Computed values

Mg2Cr8Ir4Pd9Ag (space group P4/mmm), (001) surface by r2SCAN meta-GGA (remark: on the Mg2PdAg side of (001)) => r²SCAN barrier height Eb for dissociative chemisorption of gaseous CO2 0.00 eV
NbWB (space group Fmmm) by r2SCAN meta-GGA => ρ 12.33 g cm⁻³, energy above the convex hull of competing phases 148 meV atom⁻¹, cohesive energy 7.29 eV per atom, Fermi-level density of states 0.26 per eV per atom
CaTi3O5 (space group P2_1/m, No. 11) by r2SCAN+U => bulk modulus 165 GPa
RaThSbS (space group P4/nmm), (001) surface by r2SCAN+rVV10 => surface energy 0.38 J/m^2
LiIrGa2 (space group Fm-3m), (110) surface by RPBE => hydrogen adsorption energy calculated with the RPBE functional -0.20 eV
MgNiTi3O8 (space group R-3m, No. 166) by r2SCAN+U => bulk modulus 113 GPa
Ca3C18F2 (space group P3m1) by r2SCAN+rVV10 => cell volume per atom 10.4 Å³ per atom
Li4Mg2Mn2Sc3AlO12 (space group C2), neutral O vacancy by r2SCAN+U => vacancy-induced change in total magnetic moment 0.00 μ_B
Rb3P7 (space group P-3) by HSE06 hybrid DFT => theoretical direct gap Eg^dir 2.94 eV
CaLaGe3 (space group Fmmm, No. 69), (0 2 1) slab by r2SCAN meta-GGA => surface energy 0.78 J/m^2
K2ZnH4 (space group Pnma, No. 62), (1 1 1) slab by r2SCAN meta-GGA => surface energy 0.30 J/m^2
K2WO4 (space group C2/m, No. 12) by r2SCAN meta-GGA => heat of formation -2.37 eV per atom; vs measured: formation enthalpy -1510.3 kJ/mol